DFT results

Calculations on rhombohedral graphite (C) (R-3m) (+2% uniaxial strain along [11-20], other dimensions held) with LDA (VWN) yield a calculated VBM–CBM gap of 0.00 eV. As measured, unstrained C (diamond) has a band gap of 5.47 eV (near room temperature).
Calculations on Ge1 N2 Na2 (I4/mmm) (-1.5% equibiaxial strain in (100)) with PBEsol yield a strain energy per atom of 2.804 meV atom⁻¹ and a mean in-plane normal stress in the tension-positive convention of -1.899 GPa.